DFT results

DFT-r2SCAN predicts that tetragonal GaMo₂ (space group I4/mmm) has a Mo 4d projected DOS at the Fermi level (states/eV per Mo atom) of 1.17, a Ga 4s projected DOS at the Fermi level (states/eV per Ga atom) of 0.018 and a Ga 4p projected DOS at the Fermi level (states/eV per Ga atom) of 0.082.